DFT results

Compound	Space group	System	Functional	Result
GeSe2	I-42d	+1.5% uniaxial strain along [001]	PBEsol	wavenumber of the lowest-lying optical phonon at the Brillouin zone centre (negative if imaginary) 40.79 cm⁻¹
Si$_{5}$Ge$_{4}$Sn	R3m	pressure: 4 GPa	LDA	DOS within ~0.2 eV of E$_{F}$ 0.095 states/eV per atom
Cu$_{2}$LiNaTe$_{2}$	P$\bar{3}$m1	-	WC	average volume per atom 21 Å^3/atom
Cu2NCl	C2	-	PBE+D3	calculated electronic band gap 0.0 eV